At the r2SCAN+D3(BJ) level, PdTeSe [No. 164] shows a c33 of 74.25 GPa, a c44 of 11.48 GPa and a Poisson's ratio (Voigt–Reuss–Hill average) of 0.358. At the r2SCAN+rVV10 level, CsInBiH (cesium indium bismuth hydride) [No. 156] shows a c33 of 24.07 GPa, a c44 of 14.96 GPa, a Poisson's ratio (Voigt–Reuss–Hill average) of 0.256, an isotropic aggregate VP of 2.616 km/s, a shear sound speed (polycrystalline) of 1.498 km/s and a Debye temperature ΘD from the average sound velocity of 155.1 K. According to r²SCAN, Mo2Ta3CN4 [No. 156] has a c33 of 827.6 GPa, a c44 of 209.1 GPa, a Poisson's ratio (Voigt–Reuss–Hill average) of 0.229, an isotropic aggregate VP of 7.302 km/s, a shear sound speed (polycrystalline) of 4.327 km/s and a Debye temperature ΘD from the average sound velocity of 649.8 K. At the HSE06 level, intermetallic Pt4Zn3Al [No. 139] shows a c33 of 262.7 GPa, a c44 of 80.16 GPa, a Poisson's ratio (Voigt–Reuss–Hill average) of 0.313, an isotropic aggregate VP of 4.537 km/s, a shear sound speed (polycrystalline) of 2.369 km/s and a Debye temperature ΘD from the average sound velocity of 325.4 K. According to r²SCAN, PbBi2HfO6 (lead bismuth hafnium oxide) [No. 146] (cell parameters taken from CaBi2HfO6) has a c33 of 77.12 GPa, a c44 of 32.43 GPa and a Poisson's ratio (Voigt–Reuss–Hill average) of 0.441. According to PBEsol, intermetallic Nb4Pd3 [No. 191] has a c33 of 410.4 GPa, a c44 of 77.47 GPa, a Poisson's ratio (Voigt–Reuss–Hill average) of 0.284, an isotropic aggregate VP of 5.977 km/s, a shear sound speed (polycrystalline) of 3.280 km/s and a Debye temperature ΘD from the average sound velocity of 429.3 K. According to PBEsol, CaAgGe [P63/mmc] has a c33 of 56.51 GPa, a c44 of 38.79 GPa, a Poisson's ratio (Voigt–Reuss–Hill average) of 0.230, an isotropic aggregate VP of 4.416 km/s, a shear sound speed (polycrystalline) of 2.615 km/s and a Debye temperature ΘD from the average sound velocity of 312.9 K. According to optPBE-vdW, La2SnCl2 (lanthanum tin chloride) [No. 166] has a c33 of 21.49 GPa, a c44 of 8.36 GPa and a Poisson's ratio (Voigt–Reuss–Hill average) of 0.273. At the PBEsol level, intermetallic V6WPd [No. 139] shows a c33 of 350.4 GPa, a c44 of 77.87 GPa, a Poisson's ratio (Voigt–Reuss–Hill average) of 0.327, an isotropic aggregate VP of 6.057 km/s, a shear sound speed (polycrystalline) of 3.069 km/s and a Debye temperature ΘD from the average sound velocity of 431.3 K. According to PBEsol, BaNiPdP4 [I-4m2] has a c33 of 159.8 GPa, a c44 of 53.71 GPa, a Poisson's ratio (Voigt–Reuss–Hill average) of 0.342, an isotropic aggregate VP of 5.324 km/s, a shear sound speed (polycrystalline) of 2.608 km/s and a Debye temperature ΘD from the average sound velocity of 331.3 K. At the HSE06 level, Sc3Sb2Te [P-3m1] shows a c33 of 109.5 GPa, a c44 of 55.82 GPa, a Poisson's ratio (Voigt–Reuss–Hill average) of 0.246, an isotropic aggregate VP of 4.778 km/s, a shear sound speed (polycrystalline) of 2.772 km/s and a Debye temperature ΘD from the average sound velocity of 312.3 K. According to optPBE-vdW, RbCdInCl6 (rubidium cadmium indium chloride) [No. 149] has a c33 of 15.31 GPa, a c44 of 8.70 GPa, a Poisson's ratio (Voigt–Reuss–Hill average) of 0.335, an isotropic aggregate VP of 2.964 km/s, a shear sound speed (polycrystalline) of 1.476 km/s and a Debye temperature ΘD from the average sound velocity of 156.5 K.